Calculated properties

compound & case & functional & result \\
\hline
H-terminated Si$_{0.5}$Ge$_{0.5}$(100)-(2×1) (one H per dimer atom) & recoil ejection of Ge from the surface, single MD trajectory, 11.21 eV outward normal recoil of Ge (3 Ge-Ge, 1 Ge-Si surface bonds, depth 2.66 Å below the top atom), cell area 1.22 nm², 0 K & r2SCAN molecular dynamics & surface-normal KE of Ge (t = 87.49 fs) 3.54 eV; surface-normal KE of Ge (t = 102.89 fs) 2.75 eV; surface-normal KE of Ge (t = 124.89 fs) 1.90 eV; surface-normal KE of Ge (t = 149.09 fs) 1.25 eV; surface-normal KE of Ge (t = 177.69 fs) 0.81 eV; surface-normal KE of Ge (t = 217.29 fs) 0.52 eV \\
p(2×2) asymmetric-dimer model of clean Ge(100) & recoil ejection of Ge from the surface, one trajectory, outermost Ge atom holding 3 Ge-Ge bonds to the surface given 11.08 eV at 50° from the outward surface normal, random unshadowed azimuth, cell area 1.28 nm², T = 0 K & r2SCAN molecular dynamics & surface-normal KE of Ge (t = 14.84 fs) 3.98 eV; surface-normal KE of Ge (t = 31.52 fs) 2.87 eV; surface-normal KE of Ge (t = 52.01 fs) 2.07 eV; surface-normal KE of Ge (t = 73.75 fs) 1.65 eV; surface-normal KE of Ge (t = 100.67 fs) 1.38 eV; surface-normal KE of Ge (t = 127.54 fs) 1.10 eV \\